According to DFT (LDA), a neutral vacancy on the arsenic sublattice (VAs) (site 5 of 6) in ordered Ga$_{0.5}$Al$_{0.5}$As in P3m1 (48 atoms per supercell, pure elements as reference) (remark: doubtful: it includes the strain energy of another functional's geometry) has an E$_{f}$ of 4.0 eV. At the DFT-HSE06 level, ordered Sr$_{0.5}$Ca$_{0.5}$Ag in P4/mmm shows a theoretical VBM–CBM gap of 0.0 eV. At the PBEsol+SOC level, the (11-20) surface of NdAlH6 in R-3m (6.3 Å film) (remark: doubtful: differences from other cells or methods may come from unequal k-meshes, smearings or other settings) shows a maximum absolute m$_{orb}$ over all atomic sites of 1.625 μ_B. At the DFT-PBEsol level, HfFeGe in P4/nmm shows an atomic volume of 15 A^3/atom. According to optB88-vdW, K2CdCl4 in C2/m has a conduction-band effective mass of 0.43 m₀. According to DFT (LDA), Sc8CN3S3 in R-3m has a density of states N(E) averaged over approximately E$_{F}$ ± 0.4 eV of 0.390 states/eV per atom. According to DFT-r2SCAN, a substitutional antimony impurity at the indium site (Sb$_{In}$) in wolframite-type indium vanadate in P2/c (sublattice concentration 1/4) has a substitution energy of 1.6 eV. According to DFT (LDA), CaGaBSnO$_{6}$ in R3 (remark: doubtful) has a reciprocal of the direction-averaged inverse hole effective mass of 1.234 m₀.